Computed values

formula	case	functional	remark	result
alpha-quartz silicon(IV) oxide	Zr-H pair (Zr_Si–H_i), charge 0, spin 1/2, about C1 symmetry, nucleus: Si with 4 O at 1.61 to 1.62 Å, 4.93 Å from the atom with the most spin	DD-PBE0 on HSE06 geometries	this charge is never the stable one; the isotropic part lacks core polarization	isotropic ²⁹Si hyperfine coupling a -14.3 MHz; axial ²⁹Si hyperfine coupling b (A∥ = a + 2b) -0.81 MHz
a 5-atom Cu cluster on Si(100)-(2×1), with one OH and one H on each dimer, and every OH on the same side of the row	unreacted with the surface	PBEsol	the same calculation in r2SCAN+rVV10 missed its lab check; an atom lies within the surface; rests on an intact structure that is metastable against reacting with the surface; the flat form isn't level	energy of the heaped or upright form less the flat-lying form -0.25 eV
Mo(NH3)(OH) adsorbed on Mo/N-terminated β-Mo2N(001)	-	rev-vdW-DF2	-	shortest bond from adsorbate Mo to surface Mo 2.28 Å; shortest bond from adsorbate O to surface Mo 2.15 Å; Mo-N bond length within the adsorbate 2.24 Å; longest N-H bond length within the adsorbate 1.03 Å; Mo-O bond length within the adsorbate 2.05 Å; O-H bond length within the adsorbate 0.98 Å
surface reaction CCH2CH2CCCH2CHC* + O* ⟶ CCH2CH2CCCHCHC* + OH* on the Ir(111) slab	-	optB88-vdW//rev-vdW-DF2	not checked against measurements	reaction energy (each species adsorbed separately) 0.27 eV
(22-43) twin boundary of MoP with the WC structure	-	LAK + Landauer transport	the same calculation in r2SCAN missed its lab check on pure metals' clean boundaries	specific resistance 2.25 fΩ m²; mean electron reflection probability 59.8 %; Landauer conductance per area 0.2654 ×10¹⁵ S/m²
cleavage of the Ga–Sb bond by HBr in water for the Ga(OH)2(H2O)-SbH2 cluster model of GaSb	3 further explicit waters, etchant at 1 mol/L, its parts already together, direct path with no adduct	ωB97M-V/C-PCM//B3LYP-D4	this method missed its lab check; the change with temperature is unreliable; a lower path may exist; the metal has fewer neighbors than in many solids, so may react far more easily than its film; the metal may hold too few waters; ωB97M-V's barriers on metals are below measured ones	log10 of the Eyring rate per bond in s⁻¹ (80 °C, 1 mol/L of preassociated etchant) -2.6
clean Rh(111)	C atom (bonded to H and 2 C, and to Rh of the surface; one of 3 alike) of intact adsorbed pyridine, coverage 1.01 per nm²	RPBE ΔSCF on r²SCAN+rVV10 geometries	its lab check passed, but had no case like this	core-level C 1s binding energy (from the Fermi level, calibrated to one measured line) 284.19 eV
amorphous Al2O3 with 7.2 OH per nm²	acetylacetone (enol) adsorbed, 1.11 nm² cell	transition-state theory on HSE06-D3(BJ)//r²SCAN+rVV10	not checked against measurements; one patch of a glass that a learned potential made; the slab has a lower form	Arrhenius activation energy of molecular desorption (250 °C) 1.27 eV; log10 of the rate constant of molecular desorption in s⁻¹ (150 °C) 3.7; log10 of the rate constant of molecular desorption in s⁻¹ (250 °C) 6.6; log10 of the rate constant of molecular desorption in s⁻¹ (350 °C) 8.5; log10 of the rate constant of molecular desorption in s⁻¹ (450 °C) 9.9